Computed values

RPBE predicts that Ag at the Σ5 (210)[001] symmetric tilt grain boundary in fcc Rh (1.24 solute atoms per nm²) (remark: the same calculation in r2SCAN missed its lab check) has a ΔE_seg of the lowest-energy segregation site vs. the most stable bulk Rh site (negative = favourable) of -0.78 eV.